Computed values

compound, system, theory, remark, ¹¹⁵In NQCC (C_Q) [MHz]
amorphous InGaZnO4, "In atom (bonded to 5 O and 1 H; to 5 O without the defect; 2.17 Å from the defect) at an O vacancy holding two H (charge 0; as two H on metals; the missing O was bonded to 1 In, 1 Ga and 1 Zn; nearest metals Ga at 1.9 Å, Zn at 2.3 Å, In at 2.5 Å, Ga at 2.8 Å and Ga at 3.1 Å)", HSE06 on r2SCAN geometries, "such values missed their lab check, which had only other elements; a learned potential made the glass; includes a lasting rearrangement of the glass", 215